DFT results

| Formula | Symmetry | System | Method | Remark | ⁹¹Zr Fermi contact term A$_{iso}$ [MHz] |
|---|---|---|---|---|---|
| monoclinic ZrO2 | P21/c | Hf on Zr's site next to Nb on Zr's site, charge -1, spin 1, about C1 symmetry, nucleus: Zr with 7 O at 2.07 to 2.26 Å, 3.43 Å from the atom with the most spin | hybrid DFT (HSE06) | hardly checked against measurements for such a metal; the isotropic part is numerically unsure by about 3 MHz; the isotropic part lacks core polarization | -3.46 |